monoclinic hafnium dioxide in P2_1/c, monoclinic, Zr-vacancy pair (ZrHf–VO), defect charge -2, O site with CN = 4, host d(O–Hf) = 2.14–2.25 Å | r²SCAN (remark: the ground state's spin is unsure; the vacancy's electrons may be shared out unevenly) | Bader charge of O (one atom 4.3 Å from the defect's centre): -1.30 e | Bader charge of Hf (one atom 4.3 Å from the defect's centre): 2.61 e